Computed values

Crystal  Space group  Functional  Remark  Result
ReAlPb  I4mm  PET-OMat-S (machine-learned potential)  -  bulk modulus B$_{0}$ 115 GPa
MgLa$_{2}$Al$_{7}$  P$\bar{4}$m2  PET-OMat-S (machine-learned potential)  without LO-TO splitting  highest Γ-point phonon frequency 372 cm⁻¹